DFT results

formula, space group, case, method, remark, isotropic ¹⁷O hyperfine coupling a [MHz], axial ¹⁷O hyperfine coupling b (A∥ = a + 2b) [MHz], quadrupole coupling eQVzz/h of ¹⁷O [MHz], net spin on the atom (in its Voronoi cell) [electrons]
HfO2, "Pca21, no. 29", "N-Si pair (N_O–Si_Hf), charge 0, spin 1/2, on the O site with 3 Hf at a mean 2.10 Å, about C1 symmetry, nucleus: O with 3 Hf at 2.01 to 2.16 Å, 2.88 Å from the atom with the most spin", PBEsol on HSE06 geometries, this charge is never the stable one; the electron may be partly the host's own, -5.23, -3.22, 1.68, 0.019
α-Al2O3, -, "C-Mg pair (C_O–Mg_Al), charge -1, spin 1, about C1 symmetry, nucleus: O with 4 Al at 1.85 to 1.97 Å, 2.69 Å from the atom with the most spin", DD-PBE0 on HSE06 geometries, -, -14.9, -3.31, 2.20, 0.042